With DFT-HSE06, we obtain for tetragonal PuSe2 (P4/nmm) (ε_biax = +1% in the (001) plane) a net magnetization of 1.6 μB/atom.